compound  space group  case  functional  remark  result
Zr₃S₂Se₄  R3  -  GFN1-xTB (tight binding)  doubtful: it relaxed to a cell whose proportions differ from the given one's by over 8%  lowest zone-center optical phonon frequency (negative if imaginary) 48.21 cm⁻¹
Ca₂Mg₂Au₄AlGa  C222  -1.5% (010) biaxial strain  PET-OMat-S (machine-learned potential)  -  lowest zone-center optical phonon frequency (negative if imaginary) 32.39 cm⁻¹
AcLuSe₃  Cmcm  -  MACE-MPA-0 (machine-learned potential)  -  lowest zone-center optical phonon frequency (negative if imaginary) 44.46 cm⁻¹
Mg₂HgBN₃  P6₃/mmc  -  GAM  -  lowest zone-center optical phonon frequency (negative if imaginary) -27.74 cm⁻¹
La₃Zn₂Ga  P4/mmm  +0.75% (100) biaxial strain  r2SCAN  -  lowest zone-center optical phonon frequency (negative if imaginary) 57.87 cm⁻¹
CuBC4N4  P-43m  -4.5% uniaxial strain along [001]  r2SCAN  -  lowest zone-center optical phonon frequency (negative if imaginary) 78.30 cm⁻¹; average high-frequency dielectric constant 3.134; mean long-wavelength refractive index 1.770; Δn (ne − no) -0.048
CaOsO4  I41/a  -  PBEsol  -  lowest zone-center optical phonon frequency (negative if imaginary) -95.36 cm⁻¹
BaIrBr₆  R3̄m  -  PBEsol  -  lowest zone-center optical phonon frequency (negative if imaginary) -32.96 cm⁻¹
SrMg3SnN4  Cm  +2.25% biaxial strain in the (001) plane, other dimensions held  SevenNet-0 (machine-learned potential)  -  lowest zone-center optical phonon frequency (negative if imaginary) 49.48 cm⁻¹
A15 Ta₃Au  -  +1% uniaxial deformation along [001], cell otherwise fixed  HSE06  -  lowest zone-center optical phonon frequency (negative if imaginary) 74.53 cm⁻¹
Ta2ZnC  R-3m  -  PBEsol  -  lowest zone-center optical phonon frequency (negative if imaginary) 117.2 cm⁻¹; 300 K lattice-scattering resistivity in the basal plane 33.48 μΩ cm; ρph(300 K) along c 25.39 μΩ cm; EPC constant λ 0.287; 300 K electron mean free path 9.611 nm
LaThN₂I  P2₁/m  -  r2SCAN  -  lowest zone-center optical phonon frequency (negative if imaginary) 36.27 cm⁻¹
Sr₂Li₂AsPO₈  Amm2  -  PBEsol  -  lowest zone-center optical phonon frequency (negative if imaginary) -108.1 cm⁻¹; average high-frequency dielectric constant 2.893; mean long-wavelength refractive index 1.701
Rb₄HgP₂  R3̄m  -  MACE-MPA-0 (machine-learned potential)  -  lowest zone-center optical phonon frequency (negative if imaginary) 39.42 cm⁻¹
RhPt₂Mg₃  P4/mmm  -  MACE-MPA-0 (machine-learned potential)  -  lowest zone-center optical phonon frequency (negative if imaginary) 80.67 cm⁻¹
Pt₅Au  P4/mmm  -  SG4  -  lowest zone-center optical phonon frequency (negative if imaginary) 50.08 cm⁻¹
Sn₂PtS₃Se₃  Cm  -1% (001) biaxial strain  rVV10  -  lowest zone-center optical phonon frequency (negative if imaginary) 50.66 cm⁻¹
LuO₃  Cmcm  -  r2SCAN  -  lowest zone-center optical phonon frequency (negative if imaginary) -285.7 cm⁻¹
Tl₂CdZnF₆  Fm3̄m  -  PBEsol+U  -  lowest zone-center optical phonon frequency (negative if imaginary) -38.58 cm⁻¹
Sc3N2  P-3m1  +1.5% biaxial strain in the (0001) plane  PET-OMat-S (machine-learned potential)  -  lowest zone-center optical phonon frequency (negative if imaginary) 140.0 cm⁻¹
GePb3  I-42d  -  MACE-MPA-0 (machine-learned potential)  -  lowest zone-center optical phonon frequency (negative if imaginary) 20.91 cm⁻¹
hexagonal tungsten carbide  P6̄m2  under biaxial strain of +3% in the (112̄0) plane, other dimensions fixed  r2SCAN  -  lowest zone-center optical phonon frequency (negative if imaginary) 465.4 cm⁻¹
monoclinic CaGe₂O₅  -  -3% uniaxial deformation along [010], cell otherwise fixed  r2SCAN  -  lowest zone-center optical phonon frequency (negative if imaginary) 84.42 cm⁻¹; average high-frequency dielectric constant 3.512; mean long-wavelength refractive index 1.874
In₂Al₂PAs₃  P4̄m2  -  HSE06  -  lowest zone-center optical phonon frequency (negative if imaginary) 60.88 cm⁻¹
Na₄SSe  R3̄m  -  PBEsol  -  lowest zone-center optical phonon frequency (negative if imaginary) 81.91 cm⁻¹; average lattice thermal conductivity at room temperature 3.128 W/(m K); lattice thermal conductivity perpendicular to the c axis at room temperature 3.257 W/(m K); c-axis phonon thermal conductivity κph at room temperature 2.869 W/(m K); orientation-averaged phonon thermal conductivity at room temperature for isotopically pure material 3.147 W/(m K)
PtRhB₂  I4̄m2  -  PBEsol  -  lowest zone-center optical phonon frequency (negative if imaginary) 118.0 cm⁻¹
Ba₂CdCu  R3m  lattice fixed to that of Ba₂AgCu  MACE-MPA-0 (machine-learned potential)  -  lowest zone-center optical phonon frequency (negative if imaginary) 51.34 cm⁻¹
MnCu2Ga  Fm-3m  -  PBEsol  -  lowest zone-center optical phonon frequency (negative if imaginary) 155.2 cm⁻¹
AlInO₂  I4mm  +2% uniaxial deformation along [110], cell otherwise fixed  r2SCAN  -  lowest zone-center optical phonon frequency (negative if imaginary) 201.6 cm⁻¹; average high-frequency dielectric constant 4.453; mean long-wavelength refractive index 2.110
NaGaSTe  Cc  -  HSE06  -  lowest zone-center optical phonon frequency (negative if imaginary) 45.32 cm⁻¹
TaSbO5  P4/nmm  -  PBEsol  -  lowest zone-center optical phonon frequency (negative if imaginary) -65.09 cm⁻¹; average high-frequency dielectric constant 4.889; mean long-wavelength refractive index 2.211; Δn (ne − no) 0.074
HfZr₂S₃Se₃  P3m1  -  rVV10  -  lowest zone-center optical phonon frequency (negative if imaginary) 20.27 cm⁻¹